With r2SCAN+rVV10, we obtain for the band of the bend of CH bonded to two C and Hf (the 5th highest in wavenumber of 6 such; 4 modes per cell) at the reacting site after the step O-H* + HfCp2Me2 → O-Hf(C5H5)2Me* + CH4 on hydroxylated α-cristobalite SiO$_2$(101) (single silanols, 4.9 OH/nm²) (cell covering 1.6 square nanometres) (remark: not checked against measurements; the product may have lower forms) an IR intensity per cell with the field normal to the surface of 29 km/mol.

Calculations on Sc-substituted Pbca HfO$_2$ (antipolar orthorhombic), Sc/(all cations) = 6.25%, compensating O vacancy site fraction = 1.56% (lattice-matched to the polar phase's (111) plane under +1% biaxial strain, own minimum-energy orientation, cation disorder from a single Hf$_{30}$Sc$_2$O$_{63}$ SQS) with HSE06 on r2SCAN+rVV10 geometries (remark: not checked against measurements) yield an E$_{HOMO}$ − E$_{HOMO}$(polar Pca2_1 film), anion-aligned of -0.10 eV and a CBM position referenced to the CBM of the polar Pca21 film, using anion alignment of -0.10 eV.

With LAK on r2SCAN geometries, we obtain for an O atom (neighbours Ga at 1.87 Å (which has 4 O), In at 2.10 Å (4 O), In at 2.25 Å (6 O); 3.1 Å from the defect) at an O vacancy with one H 3.3 Å away (charge 0; as H on metal; the missing O was bonded to 2 In, 1 Ga and 1 Zn; the metals nearest to the vacant site are In at 1.9 Å, In at 2.0 Å, In at 2.6 Å, In at 2.8 Å and Ga at 3.4 Å) in amorphous oxide with a metal composition of In:Ga:Zn = 2:3:1 (remark: a learned potential made the glass; this form is never the stable one in HSE06) a l = 0 component of the spin population in the atom's PAW augmentation sphere of 0.008 electrons and a p-electron spin moment of the atom within its PAW sphere of 0.089 electrons.

With HISS, we obtain for a substitutional carbon impurity at the oxygen site in rutile SnO$_2$ in P4$_2$/mnm (N↑ − N↓ equivalent to 1 μB at q = +3 and 0 μB at q = +2) (remark: it has rearranged away from the named sites; the same atoms are lower as another defect; a lower electronic state was found; such values missed their lab check) an energy released on relaxing charge state +3 from the equilibrium geometry of charge state +2 to its own of 2.45 eV and an energy released on relaxing charge state +2 from the equilibrium geometry of charge state +3 to its own of 1.91 eV.

With transition-state theory with Eckart tunneling on PBE0-D3(BJ)//ωB97X-D3(BJ), we obtain for gas-phase ligand exchange between GaF$_3$ and GeH$_4$ to form GaHF$_2$ and GeH$_3$F (remark: not checked against measurements) a log₁₀ of the rate coefficient in cm³ molecule⁻¹ s⁻¹ at 100 °C in the high-pressure limit of -16.1, a log₁₀ of the rate coefficient in cm³ molecule⁻¹ s⁻¹ at 200 °C in the high-pressure limit of -15.4, a log₁₀ of the rate coefficient in cm³ molecule⁻¹ s⁻¹ at 300 °C in the high-pressure limit of -14.8 and a log₁₀ of the rate coefficient in cm³ molecule⁻¹ s⁻¹ at 400 °C in the high-pressure limit of -14.4.

With r2SCAN+rVV10//rev-vdW-DF2, we obtain for the fragmentation of adsorbed C$_2$H$_5$ into CH$_3$ and CH$_2$ adspecies on Al-terminated NiAl(100) (remark: not checked against measurements) a ΔE$_{rxn}$ (species adsorbed separately) of -0.64 eV.

Calculations on platinum in an interstitial position in B$_4$C in Cm with r2SCAN with HSE06 band edges (remark: a lower state may be missing; spin-orbit coupling matters here, and is left out; less sure for a partly filled d or f shell; the host's gap may be too narrow) yield a donor level (+1/0) above E$_v$ of 1.04 eV, a donor level (+1/0) below E$_c$ of 2.76 eV, a transition level (0/−2) above E$_v$ of 3.13 eV and a transition level (0/−2) below E$_c$ of 0.67 eV.

With DFT (LDA), we obtain for polar orthorhombic (Pca21) HfO2 with N on 3.12% of the anion sites and compensating vacancies on 1.56% of the O sites ((001) film at 0% biaxial strain, Hf32O61N2 cell, lowest unconstrained path found for polarization reversal in 32 formula units) (remark: not checked against measurements; the path passes a structure below both polar states) a switching barrier E$_b$ of 41.8 meV per formula unit.

With DFT-r2SCAN, we obtain for an extra O atom in amorphous Ta4N5 (in one cell, at the most stable site, with nearby atoms Ta 2.13, Ta 2.15, Ta 2.25, Ta 2.33, N 2.44 Å away) (remark: a most stable site has a host atom moved to another place, and a lower one may have been missed; a learned potential made the glass) an ω$_{min}$ of the three O vibrational modes in the frozen-host approximation of 341 cm^-1, an O vibrational frequency (host atoms fixed, middle of three modes) of 400 cm^-1 and a ν$_{max}$ of the three O modes (host fixed) of 523 cm^-1.

With RPBE//rev-vdW-DF2, we obtain for CH$_3$CH$_2$I(ads) → CH$_2$CH$_2$I(ads) + H(ads) on Ru(0001) at a CH$_2$CHCHCH$_2$ precoverage of 2.0 nm⁻² (1.02 nm² of surface per periodic cell) (remark: any barrier to entering the layer is left out; the saddle is mainly another motion than the bond's breaking; further bonds break past the saddle; the top lies below the separated reactants or products) an apparent activation energy relative to the gas-phase reactant of 0.05 eV.

Calculations on a substitutional technetium impurity at the aluminum site in wurtzite AlN (charge +1, spin 1/2, about Cs symmetry, nucleus: N with 3 Al at 1.90 to 1.92 Å and 1 Tc at 1.96 Å, 1.96 Å from the atom with the most spin, mean of 2 alike) with DFT-HSE06 yield a nitrogen-14 hyperfine interaction tensor eigenvalue closest to zero of 1.93 MHz, an intermediate-magnitude principal value of the ¹⁴N hyperfine tensor of -3.06 MHz, a largest-magnitude principal value of the ¹⁴N hyperfine tensor of -4.40 MHz and a part of the ¹⁴N hyperfine constant a$_{iso}$ due to core-electron spin polarization of -0.60 MHz.

With r2SCAN+rVV10//rev-vdW-DF2, we obtain for the reaction W((CH3)3CN)2(N(CH3)2)2(g) + 3 SiH2I2(g) → WSi2(s) + 2 CH3C(CH2)CH3(g) + 2 CH3NCH2(g) + SiI2(g) + 2 NH3(g) + 4 HI(g) (remark: this method missed its lab check, putting depositions too far uphill) a reaction energy from total electronic energies of 5.82 eV, a reaction Gibbs energy at 200 °C with all gaseous species at partial pressures of 1 bar of 0.58 eV, a reaction Gibbs energy at 300 °C with all gaseous species at partial pressures of 1 bar of -0.43 eV and a reaction Gibbs energy at 400 °C with all gaseous species at partial pressures of 1 bar of -1.44 eV.

Calculations on Si–O bond cleavage in Si(OSiH$_3$)$_2$(OH)-OH (SiO$_2$ cluster model) by HF with HCl in aqueous solution (3 more waters included explicitly, 1 mol dm⁻³ etchant with its components already associated, proceeds associatively) with LC-ωPBE-D3(BJ)/SMD//B3LYP-D4 (remark: this method missed its lab check) yield a reactant-complex free energy at 25 °C, referenced to the free reactants of 21.9 kJ mol⁻¹, a ΔG‡(TS1) relative to separated reactants (Si–F formation + 3 H transfers, 25 °C) of 63.1 kJ mol⁻¹, a relative Gibbs energy of the intermediate adduct (25 °C, separated reactants taken as zero) of 26.3 kJ mol⁻¹, a ΔG of TS2 vs. separated reactants (Si–O cleavage, 25 °C) of 38.7 kJ mol⁻¹ and a Gibbs energy ΔG of the post-reactive complex relative to the reactants at infinite separation (25 °C) of 0.2 kJ mol⁻¹.

With ωB97M-V/C-PCM//B3LYP-D4, we obtain for the aqueous cleavage of the Si-H bond of Si-H on the dimer of a nine-atom cage cut from Si(100) and capped with H (a cluster model of silicon) by HF with H3O⁺ (3 additional explicit water molecules, 1 M preassociated etchant, direct pathway without adduct formation) (remark: this method missed its lab check) a reactant-complex free energy at 25 °C, referenced to the free reactants of 35.5 kJ mol⁻¹ and a Gibbs energy of activation Δ‡G from separated reactants (silicon–fluorine bond formation, silicon–hydrogen bond cleavage and hydrogen transfer, T = 25 °C) of 155.5 kJ mol⁻¹.

Calculations on a loss peak (mostly the O-H stretch of OH bonded to Ga and In) in the infrared difference spectrum (after less before, reacting groups only, field normal to the surface, 20 cm-1 line width) of the step O-H* + O-AlMe2* → (O)2AlMe* + CH4 (earlier: AlMe3 monomer binds at O-H and loses Me as CH4) on a-InGaZnO$_4$ terminated by OH at an areal density of 6.9 nm⁻² (cell covering 1.2 square nanometres) with r2SCAN+rVV10 (remark: not checked against measurements; one small patch, and a learned potential made the glass; noisy force constants; the product may have lower forms) yield a decrease in IR intensity per cell (single-line equivalent, matched by peak height) of 24 km/mol.

With RPBE on r2SCAN geometries, we obtain for platinum in an interstitial position in HfB$_2$ in P6/mmm (remark: not checked against measurements; may not be converged with the cell's size; it pushes an atom of B off its site) a heat of solution of Pt from bulk platinum of 7.73 eV.

With r2SCAN+rVV10, we obtain for the reaction Si-O + H2 → Si-H + H-O of one molecule with one Si-O bond in glassy SiO_x at x = 1.75 (Si$_{40}$O$_{70}$ structural model) (Si–O site (1.63 Å, chosen for a low product energy), product: attacked Si bonded to 4 O, leaving O to 2 Si, angle 139° relative to the bond) (remark: the glass is a bond-switching model) a distance between the attacked Si and the leaving O of 3.27 Å, a separation between the Si under attack and the incoming molecule's attacking H of 1.45 Å, an interatomic distance between the reacting molecule's attacking H and the migrating H of 2.87 Å and a distance between the leaving O and the transferred H of 0.97 Å.

With DFT-r2SCAN, we obtain for an O atom (bonded to 3 In and 1 Ga; 2.82 Å from the defect) at an O vacancy (charge +2; the missing O was bonded to 4 In; nearest metals In at 2.4 Å, In at 2.4 Å, In at 2.6 Å, In at 2.7 Å and Ga at 3.3 Å) in amorphous oxide with a metal composition of In:Ga:Zn = 3:2:1 (remark: such values missed their lab check; a learned potential made the glass; includes a lasting rearrangement of the glass) a C_Q(¹⁷O) of 1.77 MHz and an electric field gradient asymmetry parameter of 0.68.

With r2SCAN+rVV10, we obtain for In_3 on hydroxylated m-HfO$_2$(-111) (2.3 terminal and 2.3 bridging OH groups per nm²) (most stable 3D or vertical isomer) a shortest In-In internuclear distance in the cluster of 2.98 Å, a shortest distance to a surface O atom of 2.40 Å, a cluster charge by Bader (QTAIM) partitioning of 0.41 e, a total Hirshfeld spin moment of the cluster of 0.7 μB and a cluster–support adhesion energy, E$_{adh}$ (gas-phase cluster fixed in the adsorbed geometry as reference, positive for binding) of 2.04 eV.

Calculations on the gas-phase ligand exchange MoO2(acac)2 + SiH3N(CH3)2 → MoO2(N(CH3)2)(acac) + SiH3OC(CH3)(CHC(CH3)(O)) (acac: acetylacetonate) with ωB97M-V//ωB97X-D3(BJ) (remark: not checked against measurements) yield an enthalpy of the singlet transition state for step 1 of 2 relative to the separated reactants at 298 K of 64.9 kJ mol⁻¹.

Calculations on an O atom (bonded to 1 In and 2 Ga; 3.74 Å from the defect) at interstitial H (charge +1; as a hydroxyl; nearest metals Ga at 2.2 Å, In at 2.6 Å, In at 3.0 Å, Ga at 3.1 Å and In at 3.2 Å) in amorphous oxide of In and Ga in the atomic ratio 3:1 with LAK on r2SCAN geometries (remark: such values missed their lab check; a learned potential made the glass) yield a C_Q(¹⁷O) of 4.29 MHz.

Calculations on the gas-phase formation of Ti(CH$_3$O)$_2$I$_2$ and HI from Ti(CH$_3$O)I$_3$ and CH$_3$OH by protonolysis with ωB97X-D3(BJ) yield a r_Ti–O (new bond in product 1) of 1.73 Å, a Mayer bond order between the newly bonded Ti and O atoms in the first product of 1.13, a partial atomic charge (Hirshfeld) on Ti in product 1 of 0.43 e, a H–I internuclear separation for the new bond in the second-listed product of 1.61 Å and a Mayer bond index for the H-I bond formed in the second product of 0.99.

Calculations on Ga_As near the pseudomorphic In$_{0.5}$Ga$_{0.5}$As/InP(001) heterointerface (9.6 Å into the In0.5Ga0.5As from interface 2, at a site bonded to 2 Ga + 2 In, Fermi level at the VBM of In0.5Ga0.5As, against α-Ga and grey As) with HISS (remark: one site in one model; a hybrid's energy for a metal is a doubtful reference; not checked against measurements) yield a formation energy of the defect with charge q = 0 of 2.42 eV, a formation energy of the defect with charge q = -1 of 2.97 eV and a formation energy of the defect with charge q = -2 of 3.90 eV.

Calculations on the reaction O-H* + O-TiCl3* → (O)2TiCl2* + HCl (later ligand exchange; following O-H* + TiCl4 → O-TiCl3* + HCl; the grafted Ti is bonded to two O and one OH of the surface) on amorphous Ta2O5 with 4.7 OH per nm² (1.27 nm² cell) with transition-state theory on r2SCAN+rVV10 (remark: this method missed its lab check on barriers; may be largely strain; one patch of a glass that a learned potential made) yield a log10 of the rate constant in s⁻¹ at 100 °C of 2.5, a log10 of the rate constant in s⁻¹ at 200 °C of 4.6, a log10 of the rate constant in s⁻¹ at 300 °C of 6.0 and a log10 of the rate constant in s⁻¹ at 400 °C of 7.0.